Calculations on HfMoN2 in Pnma with r²SCAN yield a density of 11.59 g/cm³, an energy above competing phases of 15 meV/atom, a cohesive energy of 6.65 eV/atom and a states at Fermi level of 0.25 per eV per atom.

With r2SCAN+rVV10, we obtain for La5Te4Br in R-3m a density of 6.55 g/cm³, an energy above competing phases of 27 meV/atom, a cohesive energy of 5.03 eV/atom and a states at Fermi level of 0.67 per eV per atom.

Calculations on K2AlF5 in P4/mmm with r2SCAN+rVV10 yield a density of 2.66 g/cm³, an energy above competing phases of 22 meV/atom and a cohesive energy of 4.80 eV/atom. As measured, K2AlF5 (K2AlF5-3, orthorhombic Pbcn) has a density of 2.97 g/cm³ (single crystal, 293 K, X-ray density, single-crystal X-ray diffraction).

Calculations on Ba3ZnO4 in P2_1/m with r²SCAN yield a density of 6.00 g/cm³, an energy above competing phases of 53 meV/atom and a cohesive energy of 4.85 eV/atom.

With r2SCAN+rVV10, we obtain for NaBS2 in R-3c a density of 2.04 g/cm³, an energy above competing phases of 5 meV/atom and a cohesive energy of 4.30 eV/atom.

Calculations on Zr2Co2Pb in P4/mbm (nonmagnetic calculation) with r²SCAN yield a density of 9.78 g/cm³, a cohesive energy of 4.88 eV/atom and a states at Fermi level of 0.621 per eV per atom.

Calculations on TiGeSi in Cmcm with r²SCAN yield a density of 5.42 g/cm³, an energy above competing phases of 83 meV/atom, a cohesive energy of 4.86 eV/atom and a states at Fermi level of 0.28 per eV per atom.

With r2SCAN+U, we obtain for BiCu3Co4O12 in Im-3 a density of 7.56 g/cm³ and an energy above competing phases of 35 meV/atom.

Calculations on Be5Te3Se2 in I-4m2 with r2SCAN+rVV10 yield a density of 4.79 g/cm³, an energy above competing phases of 34 meV/atom and a cohesive energy of 3.85 eV/atom.

With r2SCAN+U, we obtain for LiBaCu4V3O13 in P2_1/m a density of 4.75 g/cm³ and an energy above competing phases of 16 meV/atom.

Calculations on La2SiN3 in C2/m with r²SCAN yield a density of 5.63 g/cm³, an energy above competing phases of 257 meV/atom and a cohesive energy of 5.77 eV/atom.

With r2SCAN+rVV10, we obtain for Tl3NbSe4 in I-43m a density of 6.99 g/cm³, an energy above competing phases of -43 meV/atom and a cohesive energy of 3.76 eV/atom.

Calculations on AlGeTe3 in R-3 with r2SCAN+D4 yield a density of 5.38 g/cm³ and an energy above competing phases of -5 meV/atom.

Calculations on GdZnGa3 in Pm-3m with r2SCAN+rVV10 yield a density of 7.75 g/cm³, an energy above competing phases of 127 meV/atom, a cohesive energy of 3.39 eV/atom and a states at Fermi level of 0.35 per eV per atom.

Calculations on Mn3MoO6 in R-3 with r2SCAN+U yield a density of 5.03 g/cm³ and an energy above competing phases of 63 meV/atom.

With r²SCAN, we obtain for ScWN3 in R3c a density of 7.79 g/cm³, an energy above competing phases of 50 meV/atom and a cohesive energy of 6.37 eV/atom.

With r2SCAN+rVV10, we obtain for KNO3 phase IV a density of 2.26 g/cm³, an energy above competing phases of 7 meV/atom and a cohesive energy of 3.94 eV/atom. When it is measured, the density is 2.09 g/cm³ (niter) and the cohesive energy is 1804.1 kJ/mol (298 K).

With PBEsol, we obtain for skutterudite KCo4Sb12 a density of 7.74 g/cm³, an energy above competing phases of -5 meV/atom and a states at Fermi level of 0.48 per eV per atom.

Calculations on Ca4ZnO5 in I4 with r²SCAN yield a density of 3.90 g/cm³, an energy above competing phases of 61 meV/atom and a cohesive energy of 5.24 eV/atom.

Calculations on Mn2GeO4 in Pnma with r2SCAN+U yield a density of 4.78 g/cm³ and an energy above competing phases of -23 meV/atom. As measured, it has a density of 4.79 g/cm³ (α, olivine type, X-ray density).

With r²SCAN, we obtain for LuAlSi in Cmcm a density of 6.92 g/cm³, an energy above competing phases of -8 meV/atom, a cohesive energy of 4.81 eV/atom and a states at Fermi level of 0.26 per eV per atom.

With r2SCAN+rVV10, we obtain for CaErTe2 in R-3m a density of 6.50 g/cm³, an energy above competing phases of 27 meV/atom and a states at Fermi level of 0.40 per eV per atom.

With PBEsol, we obtain for Sc2Ni12P7 in P-6 a density of 6.91 g/cm³, an energy above competing phases of -41 meV/atom and a states at Fermi level of 0.58 per eV per atom.

With r2SCAN+U, we obtain for La2MnZrO6 in P2_1/c a density of 6.26 g/cm³ and an energy above competing phases of 2 meV/atom.

With r²SCAN, we obtain for LiV2N3 in Cmcm a density of 4.12 g/cm³, an energy above competing phases of 9 meV/atom, a cohesive energy of 5.35 eV/atom and a states at Fermi level of 0.39 per eV per atom.

With r2SCAN+rVV10, we obtain for Bi4InSe7 in R-3m a density of 7.14 g/cm³, an energy above competing phases of 6 meV/atom and a cohesive energy of 3.12 eV/atom.

Calculations on Nb13Pd3 in R-3m with r²SCAN yield a density of 9.16 g/cm³, an energy above competing phases of 41 meV/atom, a cohesive energy of 6.08 eV/atom and a states at Fermi level of 0.89 per eV per atom.

Calculations on CsCl-type LuRh with r²SCAN yield a density of 12.46 g/cm³, an energy above competing phases of -164 meV/atom, a cohesive energy of 5.90 eV/atom and a states at Fermi level of 0.322 per eV per atom.

With r²SCAN, we obtain for Bi2NiO6 in P4_2/mnm a density of 8.40 g/cm³, an energy above competing phases of 57 meV/atom and a cohesive energy of 3.86 eV/atom.

Calculations on ordered In1.5Ga0.5TiO5 in P2_1 with r2SCAN+U yield a density of 6.14 g/cm³ and an energy above competing phases of 11 meV/atom.

Calculations on SrPd3O4 in Pm-3n with r²SCAN yield a density of 7.83 g/cm³, an energy above competing phases of -87 meV/atom, a cohesive energy of 4.49 eV/atom and a states at Fermi level of 0.14 per eV per atom.

With r2SCAN+D4, we obtain for rhombohedral Bi2Te3 a density of 7.51 g/cm³ and an energy above competing phases of -64 meV/atom. In the lab, it shows a density of 7.7 g/cm³ (tetradymite).